DFT results

When B33 CuZr is calculated with PET-MAD-S 1.6 (machine-learned potential), the formation enthalpy is -0.14 eV per atom.
We ran r2SCAN on Au<sub>3</sub>AgSn<sub>4</sub> (space group R3, No. 146) (remark: doubtful: it includes the strain energy of another functional's geometry) and found that its formation enthalpy is -0.02 eV per atom.
We ran SevenNet-l3i5 (machine-learned potential) on AgTiS2 (space group R3m) and found that its formation enthalpy is -0.85 eV per atom.
When ZrHfSi<sub>2</sub> (space group Pmmm, No. 47) is calculated with PBEsol, the formation enthalpy is -0.59 eV per atom.
We ran r2SCAN+D3(BJ)-ATM on ZrNbCN (space group P4mm, No. 99) (P4mm configuration, 17% heteroatomic pairs) and found that its formation enthalpy is -1.23 eV per atom.
When yttrium niobate (space group P4/nbm, No. 125) is calculated with SevenNet-0 (machine-learned potential), the formation enthalpy is -3.11 eV per atom.
We ran PET-OMat-S (machine-learned potential) on WMoN2 (space group P-3m1) and found that its formation enthalpy is -0.38 eV per atom.
When TiNb<sub>2</sub>CN<sub>2</sub> (space group I4mm, No. 107) is calculated with LDA (remark: doubtful: it includes the strain energy of another functional's geometry), the formation enthalpy is -1.37 eV per atom.